Calculated properties

Calculations on a B atom (bonded to 3 Cl, and to Ru of the surface) of intact adsorbed BCl3 on Ru(0001)-(2×2) with 0.25 ML of O in hcp sites (coverage 0.99 per nm²) with PBEsol ΔSCF on r2SCAN+rVV10 geometries (remark: its lab check passed, but had no case like this; at best metastable, as a reacted form is lower) yield a core-level B 1s binding energy (from the Fermi level, calibrated to one measured line) of 191.17 eV.
Calculations on gaseous CF3NF2 (name: pentafluoromethylamine) with binary-encounter-Bethe (BEB) theory on Hartree-Fock orbitals with an ωB97M-V threshold (remark: not checked against measurements) yield a total electron-impact ionization cross section at 200 eV of 6.96 Å², a total electron-impact ionization cross section at 500 eV of 4.77 Å² and a total electron-impact ionization cross section at 1000 eV of 3.08 Å².
Calculations on S occupying an interfacial Si site in the coherent C54 TiSi2(001)/O-terminated α-quartz SiO2(0001) heterostructure (substituting for Si 1.5 Å from the interface plane, one solute atom per 0.59 nm², matched at 1:1 surface cells, rotated by 0.1°, SiO2 strained by -2.9% and -3.4%, with a the shortest axis and c the longest) with r²SCAN (remark: not checked against measurements; an idealized interface, with no sites tried inside the SiO2) yield a segregation energy from a substitutional site in bulk TiSi2 (negative if bound) of -0.68 eV.
With r²SCAN, we obtain for a Zn atom (bonded to 4 O; 3.97 Å from the defect) at interstitial H (charge +1; as a hydroxyl; nearest metals Zn at 2.4 Å, Zn at 2.6 Å, Zn at 2.6 Å, In at 2.7 Å and Zn at 2.8 Å) in amorphous indium-zinc oxide (1:2 In:Zn) (remark: such values missed their lab check; a learned potential made the glass) a quadrupole coupling C_Q of ⁶⁷Zn of 20.9 MHz and a field-gradient asymmetry η of 0.60.
With optB88-vdW//rev-vdW-DF2, we obtain for Al(C2H5)I2 adsorbed on Al-terminated θ-CuAl2(001) (remark: the same calculation in rev-vdW-DF2 missed its lab check on binding energies) a harmonic free energy of adsorption at 10 Pa (200 °C) of -0.71 eV, a harmonic free energy of adsorption at 10 Pa (300 °C) of -0.43 eV and a harmonic free energy of adsorption at 10 Pa (400 °C) of -0.16 eV.
With B2GP-PLYP-D3(BJ)//ωB97X-D3(BJ), we obtain for the gas-phase dissociative ionization e⁻ + InMe(vinyl) → In(vinyl) + CH3⁺ + 2 e⁻ (remark: not checked against measurements) a thermochemical threshold energy at 0 K of 10.74 eV.
With r2SCAN+rVV10, we obtain for one Au adatom on free-standing monolayer 1T-PtSe2 with one Pt vacancy (remark: not checked against measurements; a trap on the path costs more to leave; leaving the opening costs more) a barrier to pass through the sheet from where it lands (from below) of 1.62 eV.
With PBEsol ΔSCF on r2SCAN+rVV10 geometries, we obtain for a Si atom (in Cl3Si; bonded to 3 Cl, and to O of the surface) of reacted SiCl4 (split into Cl3Si (on O) and Cl (on Zn)) on hydroxylated wurtzite ZnO(0001), with 5.6 bridging OH per nm² (coverage 0.92 per nm²) (remark: not checked against measurements; the slab has an unscreened polarization field; other products may be lower) a core-level Si 2p3/2 binding-energy shift (relative to Si bonded to 4 Cl in gaseous SiCl4) of -3.73 eV.
Calculations on Hf0.5Zr0.5O2:Dy (Pca2₁, 6.25% cation-site substitution, 1.56% of O sites vacant for charge balance) (stress-free, one quasi-random Hf15Zr15Dy2O63 cell, single domain, axis 1 the long one and 3 along the polarization as counted from fluorite) with r²SCAN (remark: not checked against measurements) yield a piezoelectric constant e33 of -1.28 C/m², a piezoelectric constant e31 of -1.56 C/m², a piezoelectric constant e32 of -1.58 C/m², a piezoelectric constant e15 of -0.25 C/m² and a piezoelectric constant e24 of 0.65 C/m².
Calculations on the product complex of the gas-phase reaction Al(CH3CH(CH3)O)(CH3)2 + Si(OH)(OSiH3)3 → Al(CH3CH(CH3)O)(CH3)(OH) + Si(CH3)(OSiH3)3 (singlet; second reactant: a molecular model of a lone silanol; surface modeled: silica) with PBE0-D3(BJ)//ωB97X-D3(BJ) (remark: not checked against measurements) yield an enthalpy at 298 K relative to the separated reactants of -137.9 kJ/mol.
Calculations on the elementary step P2_ads → 2 P_ads at the Al-terminated Al3Ti(110) surface with harmonic transition-state theory on RPBE//rev-vdW-DF2 yield a log10 of the forward rate constant in s⁻¹ (200 °C) of 7.9, a log10 of the forward rate constant in s⁻¹ (300 °C) of 8.8, a log10 of the forward rate constant in s⁻¹ (400 °C) of 9.4 and a log10 of the backward rate constant in s⁻¹ (300 °C, per site at unit coverages) of 10.7.
With r2SCAN-D4//ωB97X-D3(BJ), we obtain for the pre-reactive complex for gas-phase ligand exchange between SiH2Cl2 and AlI3 to form SiH2ClI and AlClI2 (singlet) (remark: not checked against measurements) an enthalpy at 298 K relative to the separated reactants of -28.3 kJ/mol.